## (10-14) surface of NiCl2, reaction Ni(CO)2* + 2 Cl* → Ni vacancy + NiCl2(CO)2(g) at a top Ni atom (originally bonded to 5 Cl), lateral cell area of 1.44 nm²
ωB97M-V//r2SCAN+rVV10 results
remark: not checked against measurements
etch product desorption energy: 2.40 eV

## Ru(0001) with 1 ML of H in fcc hollow sites, reaction MoO2Cl2 → MoO2Cl* + Cl*, in-plane cell area 1.01 nm², pressure of the gas 10 Pa
transition-state theory on r2SCAN+rVV10 results
remark: this method missed its lab check on sticking probabilities; a lower path may exist; another reaction may be faster; the product can fall back, so it assumes a further step that takes 1 s
log10 of the net turnover frequency in s⁻¹ at 150 °C, neglecting competing reactions: -9.4
log10 of the net turnover frequency in s⁻¹ at 250 °C, neglecting competing reactions: -10.1
log10 of the net turnover frequency in s⁻¹ at 350 °C, neglecting competing reactions: -10.6
log10 of the net turnover frequency in s⁻¹ at 450 °C, neglecting competing reactions: -10.9

## the aqueous oxidation of the Ge-H bond of GeH(GeH3)F-H (a cluster model of germanium) by H2O2, 3 further explicit waters, etchant at 1 mol/L, multistep oxidation
PBE0-D3(BJ)/SMD//B3LYP-D4 results
remark: this method missed its lab check
free energy of the pre-reaction complex with respect to the isolated reactants at 25 °C: 28.3 kJ/mol
Gibbs free energy of the intermediate (adduct) relative to the separated reactants at 25 °C: 68.1 kJ/mol
ΔG(isolated reactants → TS2) at 25 °C (H-O forms while Ge-H and O-O break in TS2): 130.3 kJ/mol
relative Gibbs energy of the post-reaction complex (25 °C, separated reactants as zero): -358.5 kJ/mol

## La1 Sn2 (Cmmm), relaxed using the r2SCAN functional, a the shortest axis and b the longest
r2SCAN + spin-orbit coupling results
ballistic-limit conductance per cross-sectional area, current crossing the (111) plane: 0.391 ×10¹⁵ S/m²

## monoclinic (P21/c) ZrO2 supercell with 12.5 Y atoms per 100 cation sites and 3.12 compensating vacancies per 100 O sites, with the dopants filling consecutive cation planes stacked along [001] of the polar phase, σ = 0, Zr28Y4O62 supercell
r²SCAN results
smallest pseudocubic lattice constant: 5.197 Å
intermediate pseudocubic lattice parameter: 5.245 Å
longest pseudocubic lattice parameter: 5.359 Å

## bare amorphous Al2O3, surface Al atom (bonded to 3 O, and to Cl of the adsorbate; 0.1 Å below the adsorbate-free surface's top heavy atom) beside reacted HCl (split into Cl (on Al) and H (on O)), coverage 0.90 per nm²
r2SCAN ΔSCF on r2SCAN+rVV10 geometries results
remark: its lab check passed, but had no case like this; one small patch, and a learned potential made the glass; its calibration, in a metal, may not carry over; other products may be lower
E_B(Al 2p3/2) (adsorbate-free surface E_vac = 0, calibrated to one experimental line): 79.94 eV

## neutral Ga atom interacting with a neutral Ge atom in vacuum, for the lowest-energy unrestricted determinant found
scalar-relativistic r2SCAN results
net number of unpaired electrons at 2 Å: 3
net number of unpaired electrons at 2.2 Å: 3

## InGaZnO4 (amorphous, low density, 4.75 g/cm³), In atom (with a share of the trapped electrons; neighbours O at 2.11, 2.13 and 2.21 Å; nearest metal Zn at 2.53 Å; 1.99 Å from the defect) at an O vacancy (charge 0; the missing O was bonded to 1 In and 2 Zn; nearest metals In at 2.0 Å, Zn at 2.2 Å, Zn at 2.6 Å, Ga at 3.1 Å and Ga at 3.3 Å)
HSE06 ΔSCF on r2SCAN geometries results
remark: not checked against measurements; a learned potential made the glass; includes a lasting rearrangement of the glass
In 3d binding energy relative to the average for indium in the defect-free film: -0.33 eV

## Ga1 N1 (P6_3mc), N-site O at the (0001) ESF, defect charge of +1
r²SCAN results
remark: not checked against measurements
dopant segregation energy at the site closest to the fault plane, taken from the side of the polar fault with the lower dopant energy, negative values meaning segregation is favored: 0.181 eV
minimum segregation energy over sites near the planar fault, for the side of the polar fault on which the defect has the lower energy, negative if bound to the fault: 0.005 eV

## Al(C2H5)3Cl* on Al/Rh-terminated RhAl(110)
RPBE//rev-vdW-DF2 results
remark: the same calculation in rev-vdW-DF2 missed its lab check
formation energy w.r.t. Al(s) + CH4(g) + HCl(g) + H2(g): 4.23 eV

## diffusion of the interstitial O along the Σ3 (112)[1-10] symmetric tilt grain boundary in CsCl-type NiAl
r²SCAN results
remark: not checked against measurements
ΔE_seg (reference: same defect in bulk NiAl, negative = segregation favored): -1.06 eV

## amorphous HfO2 surface with an OH density of 6.7 nm⁻², reaction butanal → butanal* (bound by its C and its O), lateral cell area: 1.19 nm²
r2SCAN+rVV10 results
remark: this method missed its lab check on barriers; one patch of a glass that a learned potential made
activation barrier from the adsorbed state: 0.37 eV
apparent barrier (transition state vs. separated reactants): -0.85 eV

## gas-phase reaction SiMeCl3 → SiMeCl2 + Cl
ωB97M-V//PBE0-D3(BJ) results
enthalpy of bond dissociation at 298 K: 475.6 kJ/mol
Gibbs free energy of reaction at 298 K and 1 bar: 431 kJ/mol
Gibbs free energy of reaction at 500 K and 1 bar: 400 kJ/mol
Gibbs free energy of reaction at 700 K and 1 bar: 370 kJ/mol

## e + AuCl → Au+ + Cl- + e (ion-pair production, gas phase)
CCSD(T)//ωB97X-D3(BJ) results
remark: not checked against measurements
thermodynamic energy threshold E_thr at 0 K: 8.52 eV

## the reaction Ir(CH2CHCHCH2)(Cp)* + O* → Ir(CH2CHCHCH2)* + cyclo[CH(O)CHCHCHCH]* on Ir(211)
rev-vdW-DF2 results
remark: this method puts whole depositions too far uphill
reaction energy with each species adsorbed separately: -0.95 eV

## Mo(110) with one top-layer Mo atom replaced by Sb
rev-vdW-DF2 results
remark: this method missed its lab check on pure metals
substitution energy of Sb for Mo (Sb referenced to gas-phase SbH3 minus 3/2 H2, Mo to solid Mo): -3.34 eV
solute segregation energy (zero at the corresponding site 4.4 Å deep, negative where this site is more stable): -2.68 eV

## neutral Si atom interacting with a neutral Lu atom in vacuum, lowest-energy electronic solution found, vs. two non-interacting atoms
scalar-relativistic Hartree-Fock results
remark: not checked against measurements
pair interaction energy at an interatomic distance of 0.25 Å: 9383.9 eV
pair interaction energy at an interatomic distance of 0.3 Å: 5935.8 eV
pair interaction energy at an interatomic distance of 0.35 Å: 3950.3 eV
pair interaction energy at an interatomic distance of 0.4 Å: 2743.1 eV
pair interaction energy at an interatomic distance of 0.45 Å: 1958.9 eV
pair interaction energy at an interatomic distance of 0.5 Å: 1419.1 eV

## the reaction Rh(MeCp)(chd)* → Rh(chd)* + (MeCp)* on Rh(111), chd: 1,3-cyclohexadiene
optB88-vdW//rev-vdW-DF2 results
remark: the same calculation in rev-vdW-DF2 missed its lab check; the path may rise further; only an estimate, as no saddle converged
E_a from the adsorbed reactant: 0.34 eV
E_TS − E(gas-phase reactant): -1.03 eV

## amorphous Ga2O3, Ga atom (neighbours O at 1.81, 1.84, 1.85 and 1.87 Å; nearest metal Ga at 2.76 Å; 4.87 Å from the defect) at an O vacancy (charge +1; the missing O was bonded to 2 Ga; nearest metals Ga at 1.9 Å, Ga at 2.9 Å, Ga at 3.1 Å, Ga at 3.4 Å and Ga at 3.5 Å)
LAK on r2SCAN geometries results
remark: not checked against measurements; a learned potential made the glass; the isotropic part lacks core polarization; this form is never the stable one in HSE06
isotropic ⁶⁹Ga hyperfine interaction A_iso: 17.3 MHz
principal hyperfine parameter A_ii(⁶⁹Ga), smallest by absolute value: 15.9 MHz
intermediate-magnitude principal component of the gallium-69 hyperfine interaction: 16.6 MHz
largest-magnitude principal component of the gallium-69 hyperfine interaction: 19.6 MHz

## Sm-doped tetragonal (P42/nmc) ZrO2 with Sm on 6.25% of cation sites and compensating vacancies on 1.56% of O sites, cell and ions relaxed to zero stress, single Zr30Sm2O63 SQS cell
r2SCAN+rVV10 results
cell volume divided by the number of cation sites: 33.89 Å^3

## the Σ49 (9-14)[11-2] symmetric tilt grain boundary in bcc Nb
r²SCAN results
remark: a lower structure may exist; may depend on the cell's size
distance from the centre of the largest interstitial void to the nearest atomic nucleus: 2.22 Å

## WClBr → WCl + Br (gas phase)
PBE0-D3(BJ)//ωB97X-D3(BJ) results
remark: not checked against measurements; a ground state's spin is unsure
bond dissociation energy D_0: 3.89 eV

## amorphous InGaO_x (In/Ga = 2/1), In atom (bonded to 6 O; to 7 O without the defect; 3.93 Å from the defect) at interstitial H (charge +1; as a hydroxyl; nearest metals Ga at 2.5 Å, Ga at 2.6 Å, Ga at 2.6 Å, In at 2.8 Å and In at 2.9 Å)
LAK on r2SCAN geometries results
remark: such values missed their lab check, which had only other elements; a learned potential made the glass
indium-115 quadrupolar coupling C_Q: -144 MHz

## Ti-doped InGaZnO4 (R3m, 25% of In sites substituted, 3.1×10²¹ cm⁻³), layered Ga/Zn ordering, periodically repeated neutral impurities, r2SCAN lattice of the pure host crystal, spin-orbit coupling not included
LAK on r2SCAN geometries results
remark: the same calculation in HSE06 missed its lab check; dopant states pin the Fermi level, so the carrier count is an estimate
theoretical change in E_g with doping (host-like valence edge to host-like conduction edge): 0.216 eV